{"formula": "Hf4Al3", "sg": "P6/mmm", "case": "point defect Y_Hf (14-fold site), +3% equibiaxial strain parallel to (0001), Y doping level 25%", "xc": "WC", "density of states within about 0.4 eV of the Fermi level [states/eV per atom]": 0.665}
{"formula": "double perovskite MgLa2GeO6", "xc": "SOGGA11-X", "theoretical widest gap near the Fermi level [eV]": 8.441, "theoretical gap between filled and empty levels [eV]": 8.441}
{"formula": "(100)-oriented BaCdBiF surface", "sg": "P4/nmm", "case": "9.3 Å thin film", "xc": "HISS+SOC", "remark": "doubtful: it includes the strain energy of another functional's geometry", "surface energy [J/m²]": 0.46}
{"formula": "Ba2NiGe", "sg": "R3m", "case": "point defect v_Ba[0] (site 2 of 2), 28 atoms/cell", "xc": "r2SCAN", "density of states within about 0.4 eV of the Fermi level [states/eV per atom]": 0.885}
{"formula": "TiMoSe4", "sg": "C2/m", "xc": "HSE03", "density of states within about 0.4 eV of the Fermi level [states/eV per atom]": 0.419}
{"formula": "(10-10)-oriented Y3Sb2S surface", "sg": "P-3m1", "case": "14.4 Å thin film", "xc": "PBEsol", "surface energy [J/m²]": 1.40}
{"formula": "Hf2Ta3Si4", "sg": "P21/c", "xc": "PBEsol", "theoretical band gap [eV]": 0.00}
{"formula": "HgTe", "sg": "P3221", "case": "V substituting for Hg, 1 in 12", "xc": "WC", "net spin moment of the cell [μB]": 3, "largest spin moment on one atom [μB]": 2.468}
{"formula": "ScNbB3", "sg": "Cmcm", "case": "point defect v_Nb[0], 50 atoms/cell", "xc": "r2SCAN", "density of states within about 0.4 eV of the Fermi level [states/eV per atom]": 0.291}
{"formula": "Ba2Pd3Ga4Sn", "sg": "C222", "xc": "HSE06", "density of states within about 0.4 eV of the Fermi level [states/eV per atom]": 0.454}
{"formula": "BeCdSn2As4", "sg": "I-4", "case": "point defect Si_Sn (site 2 of 2), 1 in every 8 substituted", "xc": "r2SCAN", "theoretical widest gap near the Fermi level [eV]": 0.607, "theoretical gap between filled and empty levels [eV]": 0.607}
{"formula": "(100)-oriented LaMn2SiN surface", "sg": "Cmcm", "case": "5.7 Å thin film", "xc": "PBEsol", "remark": "not the ground state", "mean distance to the nearest neighbour [Å]": 2.058, "distance between the film's outermost nuclei [Å]": 3.699, "shortest distance between two atoms [Å]": 1.767}
{"formula": "Nb2IrPd", "case": "(110) surface slab, thickness ~8 Å, Ti replacing the outermost Nb atoms", "xc": "PBEsol", "density of states within about 0.2 eV of the Fermi level [states/eV per atom]": 0.806}
{"formula": "YBiO2I2", "sg": "P4mm", "case": "point defect Bi_i[0], 24-atom host supercell, chemical potentials taken from the elemental phases", "xc": "optB86b-vdW", "remark": "doubtful: it includes the strain energy of another functional's geometry", "formation energy [eV]": 4.45}
{"formula": "(11-20)-oriented B4 MgS surface", "case": "10.1 Å thin film", "xc": "r²SCAN+D4", "electron affinity [eV]": 2.62}
{"formula": "NbSe2", "sg": "P63/mmc", "case": "point defect W_Nb (site 1 of 2), doped with 6.25% tungsten", "xc": "GFN1-xTB (tight binding)", "density of states within about 0.4 eV of the Fermi level [states/eV per atom]": 0.934}